First-principles data

| Compound | Space group | Case | Theory | Result | expt. |
|---|---|---|---|---|---|
| calcite-type SrCO<sub>3</sub> | - | uniaxial strain ∥ [1-100]: +1.5% | DFT (r2SCAN) | a 5.272 angstrom; c-axis length 18.26 angstrom; calculated density 3.383 g/cc; average distance from each atom to its closest neighbor 1.539 angstrom; minimum distance from C to its nearest neighbors 1.293 angstrom; longest C–neighbour distance in the first coordination sphere 1.293 angstrom | unstrained SrCO3 (strontianite, Pnma): density = 3.8 g/cm³ (specific gravity) |
| Fe9 Ge4 La1 | I4/mcm | - | DFT-PBE | a 8.117 angstrom; c-axis length 11.86 angstrom | - |